TiN(111)/orthorhombic Hf0.5Zr0.5O2/TiN(111) stack, model's 6 Ti atoms bonded to three N, one O and one Zr in the electrode in a stack by PBEsol on r2SCAN geometries (remark: atoms' shifts narrowly missed their lab check; one small model of the interface; the stack's own moments are left out) → mean ΔE_B(Ti 2p) (initial state, relative to the electrode-interior mean) -0.57 eV, min. initial-state Ti 2p BE shift vs. the mean BE inside the electrode -0.69 eV, Ti 2p ΔBE (initial state, max) vs. the electrode-interior average -0.31 eV
TiN(001)/a-Ta2O5/TiN(001) stack, model's 39 Ti atoms bonded to six N in the electrode in a stack by PBEsol on r2SCAN geometries (remark: atoms' shifts narrowly missed their lab check; one small model of the interface) → mean ΔE_B(Ti 2p) (initial state, relative to the electrode-interior mean) -0.06 eV, min. initial-state Ti 2p BE shift vs. the mean BE inside the electrode -0.21 eV, Ti 2p ΔBE (initial state, max) vs. the electrode-interior average 0.08 eV
amorphous ZrO2 between TiN(001) electrodes, model's 39 Ti atoms bonded to six N in the electrode in a stack by PBEsol on r2SCAN geometries (remark: atoms' shifts narrowly missed their lab check; one small model of the interface; the stack has a lower, rebuilt form) → mean ΔE_B(Ti 2p) (initial state, relative to the electrode-interior mean) -0.06 eV, min. initial-state Ti 2p BE shift vs. the mean BE inside the electrode -0.13 eV, Ti 2p ΔBE (initial state, max) vs. the electrode-interior average 0.05 eV